DFT results

When monolayer α-In2Se3 (tetrahedral side down) atop monolayer α-In2Se3 (tetrahedral side up) in the AcBbA BcCaB arrangement (out-of-plane pressure of 0.5 GPa, stacking labeled bottom to top, anions in uppercase) is calculated with HSE06 on r2SCAN+rVV10 geometries (remark: not checked against measurements; a layer's own planes slip at some shifts, so it may keep its form only by symmetry), the interlayer electrostatic potential difference (top minus bottom, averaged over each layer's atoms) is 0.1 mV.
We ran rev-vdW-DF2 with spin-orbit coupling on a parallel bilayer of InSe in AbbA BccB stacking (at -4% biaxial strain, sites lettered from the bottom, anions in capitals) (remark: not checked against measurements) and found that its interlayer electrostatic potential difference (top minus bottom, averaged over each layer's atoms) is -16.5 mV.
We ran HSE06 on r2SCAN+rVV10 geometries on an antiparallel bilayer of PtS2 in AbC AcB stacking (under a vertical pressure of 8 GPa, sites lettered from the bottom, anions in capitals) (remark: not checked against measurements) and found that its interlayer electrostatic potential difference (top minus bottom, averaged over each layer's atoms) is 188.2 mV.